Computed values

[r²SCAN] Pd2Ga3 (space group P-3m1): Re(ε) at 633 nm = 2.9, ε_2 at 633 nm = 24
[r²SCAN] BaMg3Rh (space group Pm-3m): Re(ε) at 633 nm = 5.9, ε_2 at 633 nm = 12
[r2SCAN+rVV10] monoclinic SrIrSb (space group C2/m, #12): Re(ε) at 633 nm = -0.30, ε_2 at 633 nm = 16
[r2SCAN+rVV10] monoclinic Hf2TaTe6 (space group C2/m, #12): Re(ε) at 633 nm = 1.3, ε_2 at 633 nm = 4.7
[r²SCAN] Y2Au2Pb (space group P42/mnm): Re(ε) at 633 nm = -6.5, ε_2 at 633 nm = 24
[r²SCAN] tetragonal SrPd3B (space group I4mm, #107): Re(ε) at 633 nm = 5.0, ε_2 at 633 nm = 20
[r²SCAN] hexagonal BaPd6Sb4 (space group P-6m2, #187): Re(ε) at 633 nm = -5.3, ε_2 at 633 nm = 11
[r²SCAN] CaYRh2As2 (space group P-3m1): Re(ε) at 633 nm = -0.26, ε_2 at 633 nm = 7.5
[r²SCAN] Y3Ru2Cu (space group P4/mmm): Re(ε) at 633 nm = -0.85, ε_2 at 633 nm = 17
[r²SCAN] hexagonal Ti6BP2 (space group P-62m, #189): Re(ε) at 633 nm = -3.7, ε_2 at 633 nm = 25
[r²SCAN] tetragonal Sr2PtZn4Ga3 (space group P-4m2, #115): Re(ε) at 633 nm = -5.6, ε_2 at 633 nm = 18
[r²SCAN] hexagonal YHg2 (space group P6/mmm, #191): Re(ε) at 633 nm = -3.5, ε_2 at 633 nm = 18
[r²SCAN] LaIrIn (space group P-62m): Re(ε) at 633 nm = 5.2, ε_2 at 633 nm = 15
[r²SCAN] SrAlF6 (space group R-3m): Re(ε) at 633 nm = 0.57, ε_2 at 633 nm = 0.58
[r²SCAN] cubic Y6Al2CN (space group Fm-3m, #225): Re(ε) at 633 nm = 8.7, ε_2 at 633 nm = 24
[r²SCAN] Ca6Ag5Si (space group Cmmm): Re(ε) at 633 nm = -9.6, ε_2 at 633 nm = 8.1